Crystal, Space group, Case, Method, DOS within ~0.2 eV of E_F [states/eV per atom]
CoNiGe₂(010) slab, Pmc2₁, film thickness 11.9 Å, DFT-PBE, 0.395